r²SCAN+rVV10 predicts that La6SiP4 (Cmcm) has a La–P nearest-neighbor distance of 2.90 Å and a La–Si nearest-neighbor distance of 3.05 Å.

r²SCAN predicts that V3CAs (Cmcm, orthorhombic) has a volume-normalized absorption cross section of a small nanosphere in water (400–700 nm) of 16 μm²/μm³ and a volume-normalized absorption cross section of a small nanosphere in water (700–1350 nm) of 4.4 μm²/μm³.

r²SCAN gives BaPd(PO4)2 (R-3) an elastic shear modulus of 47.6 GPa, a Young's modulus of 116 GPa, a Poisson's ratio ν of 0.22, a D_calc of 4.75 g/cm³, a bulk modulus B of 64.4 GPa and an elastic anisotropy index Aᵁ of 1.8.

r²SCAN+rVV10 gives SrAg2NpBr8 (P-1, triclinic) a magnetization of 0.092 T.

r²SCAN predicts that Sc4C2As (Cmcm, orthorhombic) has a calculated band-gap energy of 0.00 eV.

r²SCAN with spin–orbit coupling gives NbFe4Al (F-43m, cubic) an orbital contribution to the Nb magnetic moment with spins oriented along the a axis of -0.021 Bohr magnetons and an orbital contribution to the Fe magnetic moment with spins oriented along the a axis of 0.040 Bohr magnetons.

r²SCAN+U predicts that SrMn3O6 (Cc, monoclinic) has a slope of E_g versus pressure of -0.3 meV/GPa, a calculated slope of E_g versus the natural logarithm of volume of 0.03 eV, a calculated logarithmic volume derivative of the minimum direct bandgap of 0.35 eV, a fractional change in magnetic moment per fractional change in volume of 0.15 and a bulk modulus B of 95.8 GPa.

r²SCAN gives Ba2Au3Sn4Ge (P-4m2, tetragonal) a second-order elastic constant C11 of 80.4 GPa, a second-order elastic constant C12 of 46.8 GPa, a second-order elastic constant C13 of 52.9 GPa, a second-order elastic constant C33 of 91.8 GPa, a second-order elastic constant C44 of 24.6 GPa and a second-order elastic constant C66 of 19.9 GPa.

GW (G0W0@r²SCAN) gives Cd4BeSe5 (I-4, tetragonal) a calculated min. direct gap of 2.23 eV, a quasiparticle renormalization factor Z at the VBM of 0.78, a Z factor at the conduction band edge of 0.81, a calculated band gap with SOC of 2.12 eV and a calculated smallest direct gap including spin–orbit coupling (SOC) of 2.12 eV.

r²SCAN predicts that Ca2Al5 (C2/m, monoclinic) has a Ca 3d partial density of states at the Fermi level per eV per Ca atom of 0.29 and an Al 3p partial density of states at the Fermi level per eV per Al atom of 0.21.

r²SCAN predicts that MoFe2B4 (Immm, orthorhombic) has a ρλ along the worst axis of 22.8 ×10⁻¹⁶ Ω m².

r²SCAN predicts that CuCd2TeO6 (C2/m, monoclinic) has a hole mass along the b-axis of 1.7 mₑ, a hole mass 7° off the c-axis of 1.9 mₑ and an effective mass of holes at 7° to the bc-plane normal of 22 mₑ.